First-principles data

- amorphous Ga2O3, interstitial H (charge 0; as a hydroxyl; nearest metals Ga at 2.2 Å, Ga at 2.6 Å, Ga at 2.7 Å, Ga at 2.7 Å and Ga at 2.7 Å): HSE06 on r2SCAN geometries (remark: not checked against measurements; a learned potential made the glass; this form is never the stable one in HSE06) overall ESR hyperfine broadening from In, Ga and H nuclei (standard deviation σ) 132.9 mT, standard deviation of the full EPR spectrum due to In, Ga and H hyperfine splittings excluding the largest-contributing nucleus 3.8 mT, participation ratio P of the spin distribution (~180-atom cell, whole cell = 1) 0.018
- amorphous In-Zn oxide (In:Zn = 1:5), O vacancy (charge +1; the missing O was bonded to 1 In and 3 Zn; nearest metals Zn at 1.3 Å, Zn at 1.7 Å, Zn at 2.3 Å, In at 2.6 Å and Zn at 3.3 Å): HSE06 on r2SCAN geometries (remark: not checked against measurements; a learned potential made the glass; it may ionize in a larger cell; this form is never the stable one in HSE06) overall ESR hyperfine broadening from In, Ga and H nuclei (standard deviation σ) 9.4 mT, standard deviation of the full EPR spectrum due to In, Ga and H hyperfine splittings excluding the largest-contributing nucleus 3.0 mT, participation ratio P of the spin distribution (~150-atom cell, whole cell = 1) 0.063
- low-density a-InGaZnO$_4$ (ρ = 4.75 g/cm³), O vacancy (charge +1; the missing O was bonded to 1 In, 2 Ga and 1 Zn; nearest metals Ga at 1.9 Å, Ga at 2.1 Å, In at 2.3 Å, Zn at 2.5 Å and Ga at 2.9 Å): LAK on r2SCAN geometries (remark: not checked against measurements; a learned potential made the glass; this form is never the stable one in HSE06) overall ESR hyperfine broadening from In, Ga and H nuclei (standard deviation σ) 100.7 mT, standard deviation of the full EPR spectrum due to In, Ga and H hyperfine splittings excluding the largest-contributing nucleus 26.4 mT, participation ratio P of the spin distribution (~170-atom cell, whole cell = 1) 0.039
- a-InGaZnO (In:Ga:Zn = 1:1:2), O vacancy holding two H (charge +1; as two H on metals; the missing O was bonded to 1 Ga and 2 Zn; nearest metals Ga at 1.9 Å, Zn at 2.0 Å, Zn at 2.2 Å, Zn at 3.2 Å and Ga at 3.3 Å): r²SCAN (remark: not checked against measurements; a learned potential made the glass; the structure isn't a minimum in HSE06; this form is never the stable one in HSE06) overall ESR hyperfine broadening from In, Ga and H nuclei (standard deviation σ) 13.1 mT, standard deviation of the full EPR spectrum due to In, Ga and H hyperfine splittings excluding the largest-contributing nucleus 5.3 mT, participation ratio P of the spin distribution (~160-atom cell, whole cell = 1) 0.072